First-principles data

Task: estimate the transition-state theory on r²SCAN+rVV10 result for the reaction Si-N + H2O → Si-OH + H-N of one molecule with one Si-N bond in non-crystalline SiBCN with 8 atom % H (represented by Si28B24N54C8H10) (one representative reaction site, r(Si–N) = 1.71 Å, first shell of attacked Si: 3 N + 1 C, of leaving N: 1 H + 2 Si, at 114° and 128° from the N–Si bond) (remark: not checked against measurements; the glass is a bond-switching model; the attacked bond doesn't fully break; no tunnelling or back reaction).
Answer: log10 of the prefactor in s⁻¹ (including the zero-point term, 25 °C) 12.7, log10 of the prefactor in s⁻¹ (including the zero-point term, 400 °C) 11.9 and log10 of the prefactor in s⁻¹ (including the zero-point term, 900 °C) 11.6

Q: What does transition-state theory on r²SCAN+rVV10 give for the reaction Si-O + HBr → Si-Br + H-O of one molecule with one Si-O bond in p-OSG (SiCOH) with 2 CH3 per 3 Si (cell composition Si27C18O45H54) (a single typical 1.61 Å bond between the attacked Si (bound to 4 O) and the leaving O (bound to 2 Si, bond angle 143°)) (remark: not checked against measurements; the glass is a bond-switching model; the highest of 2 saddles; no tunnelling or back reaction)?
A: The log10 of the prefactor in s⁻¹ (including the zero-point term, 900 °C) is 12.0.

Task: estimate the transition-state theory on r²SCAN+rVV10 result for the reaction P=O + NH3 → P(NH2)-OH of one molecule with one P=O bond in borophosphosilicate glass with three B and two P to 14 Si (modelled as Si28B6P4O75) (at one 1.46 Å bond picked for a low product, with the attacked P bonded to 4 O, and the double bond's O to 1 P) (remark: not checked against measurements; the glass is a bond-switching model; other bonds change too; includes the molecule's move from another atom, where it may react more easily; no tunnelling or back reaction).
Answer: log10 of the prefactor in s⁻¹ (including the zero-point term, 25 °C) 15.8, log10 of the rate constant in s⁻¹ (once the molecule is beside the bond, 400 °C) -11.2, log10 of the prefactor in s⁻¹ (including the zero-point term, 400 °C) 14.5, log10 of the rate constant in s⁻¹ (once the molecule is beside the bond, 900 °C) -0.6 and log10 of the prefactor in s⁻¹ (including the zero-point term, 900 °C) 14.1

Q: What does transition-state theory on r²SCAN+rVV10 give for the reaction Si-O + NH3 → Si-NH2 + H-O of one molecule with one Si-O bond in amorphous phosphosilicate with a 1:8 phosphorus-to-silicon atom ratio (represented by Si32P4O74) (cleavage of one 1.65 Å bond chosen for a low-lying transition state, between an attacked Si bonded to 4 O and a leaving O bonded to 1 P and 1 Si with a bond angle of 153°) (remark: not checked against measurements; the glass is a bond-switching model; the highest of 2 saddles; rough, as the saddle's unstable mode wasn't resolved; no tunnelling or back reaction)?
A: The log10 of the prefactor in s⁻¹ (including the zero-point term, 900 °C) is 13.8.